Calculations on Ag₄Hg₂I₄SSe (Cm) with MGGAC yield a hole conductivity effective mass (directional harmonic mean) of 2.408 m_0. Calculations on As2SSe2 (R-3m) with r2SCAN+D3(BJ) yield a hole conductivity effective mass (directional harmonic mean) of 0.449 m_0. Calculations on HfPtS4 (C2/m) with DFT (LDA) yield a hole conductivity effective mass (directional harmonic mean) of 0.494 m_0. With r2SCAN+D3(BJ), we obtain for rock-salt barium monoxide (Fm3̄m) a hole conductivity effective mass (directional harmonic mean) of 0.995 m_0. With rVV10, we obtain for diarsenic trioxide (C2) a hole conductivity effective mass (directional harmonic mean) of 1.540 m_0. Calculations on a 2D sheet of Bi₂Sb₄SeTe₈ (Cm) (2 monolayers) with rev-vdW-DF2 yield a hole conductivity effective mass (directional harmonic mean) of 0.225 m_0. Calculations on La₂NaS₂Se₂Tl (P2/m) with DFT-r2SCAN yield a hole conductivity effective mass (directional harmonic mean) of 0.360 m_0 and an energy relative to the composition-weighted average of NaLa₂TlSe₄ and NaLa₂TlS₄ in their P2/m forms of 10.55 meV per atom. With DFT-r2SCAN, we obtain for cubic lanthanum aluminum oxide (remark: doubtful) a hole conductivity effective mass (directional harmonic mean) of 0.913 m_0. Calculations on AlAs₃Ga₄P₂ (Cm) with WC yield a hole conductivity effective mass (directional harmonic mean) of 0.291 m_0. Calculations on In₂Ni₄Sb₂Ti₃Zr (C2) with r2SCAN+rVV10 yield a hole conductivity effective mass (directional harmonic mean) of 0.849 m_0. Calculations on a 2D sheet of H₂ILa (P3̄m1) (layer count 1) with PBEsol+D3 yield a hole conductivity effective mass (directional harmonic mean) of 1.155 m_0. With optB88-vdW, we obtain for Al₂AsSb (Pmc2₁) a hole conductivity effective mass (directional harmonic mean) of 0.223 m_0, a G_Hill of 32.14 GPa, a modulus of elasticity (Hill average) of 81.06 GPa, a ν_VRH of 0.261 and a Vickers hardness (empirical model) of 4.853 GPa. Calculations on RbGaPH (P3m1) with MS1 (remark: doubtful) yield a hole conductivity effective mass (directional harmonic mean) of 0.332 m_0. With DFT-r2SCAN, we obtain for Cd₄Mg₂S₃Se₂Te (Cm) a hole conductivity effective mass (directional harmonic mean) of 0.465 m_0 and an energy relative to the composition-weighted average of Mg₂Cd₄Se₅Te and Mg₂Cd₄S₅Te in their Cm forms of -1.525 meV per atom. Calculations on HInKSb (R3m) with MS-PBEl (remark: doubtful) yield a hole conductivity effective mass (directional harmonic mean) of 0.183 m_0. With rMS-RPBEl, we obtain for CsHg2GaTe4 (I222) a hole conductivity effective mass (directional harmonic mean) of 1.066 m_0.